Computed values

crystal	symmetry	system	functional	total magnetic moment per atom [μB/atom]
DyCo2BC	No. 107	-	HSE06	1.1
CoRuCuAl2	Pmn21	2 + 2 superlattice	r2SCAN	0.2
MnPdAl2	No. 123	-	LAK	0.8
MnNiN	No. 10	1 + 1 superlattice	MGGAC	0.7